Task: estimate the PBEsol result for a N_O center in AgCu2O4 (space group C2/c, no. 15) (1 in 16).
Answer: substitution energy 2.9 eV

Task: estimate the PBEsol result for a Pb_In center in In2Ga2AlAs5 (space group I-4m2, no. 119) (1 in 6) (remark: doubtful: it relaxed to a cell whose proportions differ from the given one's by over 8%).
Answer: substitution energy 1.3 eV

Q: What does r²SCAN give for a neutral Pb_Se center (next to 6 Sn) in Pb3Sn3S4Se2 (space group P3m1, no. 156) (36-atom cell, from the pure elements)?
A: The formation energy is 2.4 eV.

Q: What does r²SCAN give for Pt2Co3Rh5Ni6 (space group Fmm2)?
A: The E_f is 0.0 eV atom⁻¹.

Q: What does SCAN give for SrCaCu4Al6 (space group P6/mmm) (remark: doubtful: it includes the strain energy of another functional's geometry)?
A: The E_f is -0.4 eV atom⁻¹.

Q: What does mBEEF give for a Ru_Si center in Ba3SiO5 (space group I4/mcm, no. 140) (1 in 4)?
A: The calculated gap between the highest occupied and lowest unoccupied levels is 0.653 eV.

Task: estimate the HSE06 result for the (100) surface of SrHfPt (space group P4/nmm) (9.3 Å film).
Answer: calculated energy gap 0.0 eV

Task: estimate the SevenNet-0 (machine-learned potential) result for a neutral V_Sc center (site 1 of 2) in YSc3In2N6 (space group P2/m, no. 10) (24-atom cell, from the pure elements).
Answer: formation energy 7.8 eV

Q: What does PET-OMAD-S (machine-learned potential) give for a neutral Ti_V center (site 2 of 2) in V2Ti2MoC5 (space group R3m, no. 160) (40-atom cell, from the pure elements)?
A: The formation energy is -0.8 eV.

Q: What does SevenNet-0 (machine-learned potential) give for the (100) paramontroseite VO2 surface (space group Pnma, no. 62) (13.9 Å film)?
A: The specific surface energy is 0.6 J m⁻².

Q: What does PBEsol give for a neutral V_Ga center (5-fold site) in Sr3Zn8Ga3 (space group P-1, no. 2) (28-atom cell)?
A: The DOS within ~0.4 eV of EF is 0.409 states/eV per atom.

Q: What does r²SCAN+rVV10 give for a neutral V_Mg center (site 1 of 4) in Mg7NiO8 (space group P4/mmm, no. 123) (32-atom cell)?
A: The total magnetic moment per cell is 2 μ_B and the largest on-site spin moment is 1.195 μ_B.